First-principles data

1. RbMoTeO6 in P312: GGA-PBEsol K0 48 GPa
2. NaSbTi2O6 in C2/m: GGA-PBEsol K0 73 GPa
3. Cd2Zn2STe3 in P3m1: AM05 K0 51 GPa
4. AgHg2InTe3Se in Cm: GGA-PBEsol K0 45 GPa
5. Ta3VSn4 in Amm2: GGA-PBEsol K0 109 GPa
6. Hf2VSe4Te2 in P3m1: rVV10 K0 33 GPa
7. LaGaAl in P63/mmc: PET-OMat-S (machine-learned potential) K0 63 GPa
8. ZrTiSi in Ima2: GGA-PBEsol K0 138 GPa
9. Ru2GeAl in P4/mmm: GGA-PBEsol K0 231 GPa
10. BaCaBiF in P4/nmm: BEEF-vdW K0 27 GPa
11. ZnSbP in P3m1: rVV10 K0 49 GPa
12. TiRhZn in C2/c: HSE K0 164 GPa